Computed values

Compound	System	Method	Remark	Hf 4f7/2 core-level shift with respect to the substrate line [eV]
pristine monoclinic HfO<sub>2</sub>(001)	surface Hf atom (bonded to 4 O, and to 2 F of the adsorbate; 0.8 Å below the adsorbate-free surface's top heavy atom) beside intact adsorbed SiF4, coverage 0.95 per nm²	PBEsol ΔSCF on r2SCAN+rVV10 geometries	its lab check passed, but had no case like this; the surface is metastable, as it has a lower form; at best metastable, as a reacted form is lower; a bond of the surface opens; less sure for a transition metal in a compound	0.44